{"compound": "AlH3(N(CH3)3)* → AlH2(N(CH3)3)* + H* on Ir(111) precovered with 6.8 Cl per nm²", "system": "surface cell area 1.03 nm²", "method": "optB88-vdW//rev-vdW-DF2", "remark": "the same calculation in rev-vdW-DF2 missed its lab check on clean surfaces' barriers; an adsorbed state may be short-lived; it may split as it lands; the saddle has no imaginary mode on a rigid slab", "E_a from the adsorbed reactant [eV]": 0.16}
{"compound": "the reaction SiHCl3* → SiHCl2* + Cl* on Si-terminated CoSi2(111) precovered with 16.1 Si per nm²", "system": "1.12 nm² cell", "method": "rev-vdW-DF2", "remark": "this method missed its lab check on clean surfaces' barriers", "E_a from the adsorbed reactant [eV]": 0.61, "reverse activation barrier from the separately adsorbed products [eV]": 1.45, "apparent activation barrier, referenced to the gas-phase reactant [eV]": 0.25}